First-principles data

Q: What does PBEsol+DMFT give for As substituting for Mo in D019 MoCo3 (P63/mmc) (1 in 6)?
A: The largest lasting moment of a d shell in the paramagnet is 0.282 μB and the largest instantaneous moment of a d shell is 1.775 μB.

Q: What does GGA-PBEsol give for Pd incorporated on the Pt sublattice (Pd_Pt) (site 1 of 2) in tetragonal NbPt3 (No. 139) (doped with 3.7% palladium)?
A: The density of states within about 0.4 eV of the Fermi level is 0.551 states/eV per atom.

Q: What does MS-B86bl give for tetragonal CaPt2Ga2(100) (No. 139) (film thickness 8.2 Å)?
A: The work function is 3.71 eV.

Task: estimate the N12 result for rhombohedral Ta3Mo4(0001) (No. 166) (film thickness 13.0 Å).
Answer: density of states within about 0.2 eV of the Fermi level 0.773 states/eV per atom

Q: What does r2SCAN+D3(BJ)+SOC give for BaRhPdSb2 (P4/nmm) (remark: doubtful: it includes the strain energy of another functional's geometry)?
A: The formation energy is -0.85 eV/atom.

Q: What does GGA-PBEsol give for tetragonal La2YGaN (No. 123)?
A: The density of states within about 0.4 eV of the Fermi level is 0.526 states/eV per atom.

Q: What does r2SCAN+SOC give for trigonal Y2Cu6Al(11-20) (No. 164) (film thickness 10.7 Å)?
A: The density of states within about 0.2 eV of the Fermi level is 0.554 states/eV per atom.

Task: estimate the mTASK result for Tl substituting for In (site 1 of 4) in InGaTe2 (P3m1) (25% Tl).
Answer: computed widest gap near the Fermi level 0.837 eV and computed gap between filled and empty levels 0.837 eV

Task: estimate the r2SCAN meta-GGA result for orthorhombic NbFeGe (No. 62).
Answer: volume 14.1 Å³/atom

Task: estimate the HSE06 hybrid DFT result for a neutral Ti-on-Ge antisite in Ti2VGe2 (P4/mbm) (30-atom cell, from the pure elements) (remark: doubtful: it includes the strain energy of another functional's geometry).
Answer: formation energy 3.10 eV

Q: What does r2SCAN meta-GGA give for Ag substituting for In in Ca2Zn2In (P4/mbm) (1 in 6)?
A: The lattice constant a is 7.617 Å, the lattice constant c is 4.162 Å, the mean distance from the doped site to its 4 nearest neighbours is 3.004 Å and the change in volume per atom is -0.620 %.

Q: What does HSEsol give for orthorhombic La3IrAu (No. 63)?
A: The computed band gap is 0.00 eV.

Q: What does r2SCAN meta-GGA give for Ag incorporated on the Bi sublattice (Ag_Bi) (next to 1 Bi and 3 Pd) in rhombohedral PtPd3Bi8 (No. 148) (site fraction 1/16)?
A: The substitution energy is 0.96 eV.

Task: estimate the HSE06 hybrid DFT result for a neutral missing Zn atom (v_Zn) (9-fold site) in hexagonal SrMg6Zn4 (No. 187) (33-atom supercell, elemental reference states) (remark: doubtful: it includes the strain energy of another functional's geometry).
Answer: formation energy 0.63 eV

Q: What does HSE06 hybrid DFT give for Te incorporated on the Sb sublattice (Te_Sb) (site 2 of 4) in monoclinic CdGa4Sb4Se (No. 8) (site fraction 1/12) (remark: doubtful)?
A: The substitution energy is 0.52 eV.

Task: estimate the MACE-MPA-0+D3(BJ) (machine-learned potential) result for Sb incorporated on the S sublattice (Sb_S) (site 3 of 3) in trigonal ZrPtS3Se (No. 156) (site fraction 1/12).
Answer: substitution energy 2.15 eV